We ran r2SCAN on ordered Mg1.5Zn0.5SiO4 [R-3m, #166] (constrained to the Mg3ZnGe2O8 lattice) and found that its static dielectric constant κ is 10.4. When Cs2SrGe2Se2S2 [C2/m] (on the lattice of Cs2SrSn2Se2S2) is calculated with r2SCAN (remark: doubtful), the static dielectric constant κ is 12.9. We ran r2SCAN on ordered ZnSn0.5Si0.5N2 [I-4, #82] and found that its static dielectric constant κ is 10.6. When LiHTe [Ama2, #40] is calculated with PBEsol, the static dielectric constant κ is 5.9. When ordered MgS0.2Se0.2Te0.6 [R3m, #160] is calculated with r2SCAN, the static dielectric constant κ is 7.3. When ordered Cs0.5K0.5Br [R-3m, #166] (at p = 3 GPa) is calculated with PBEsol, the static dielectric constant κ is 4.7. We ran PBEsol on RaSr2Se3 [P-3m1, #164] ((11-20)-plane biaxial strain: +2%, cell clamped out of plane) and found that its static dielectric constant κ is 13.5. When MgBiO3 [R-3] is calculated with r2SCAN, the static dielectric constant κ is 21.8. When Ge2BO3Br [P321, #150] is calculated with PBEsol, the static dielectric constant κ is 20.0. We ran PBEsol on Mg4ZnS4Te [I-4] and found that its static dielectric constant κ is 7.8. When brownmillerite Sr2In2O5 [Ima2, #46] (biaxially strained by +1.2% in the (100) plane) is calculated with r2SCAN, the static dielectric constant κ is 13.2. When SrZnOTe [P6_3mc, #186] (biaxially strained by -1.5% in the (10-10) plane) is calculated with r2SCAN, the static dielectric constant κ is 10.7.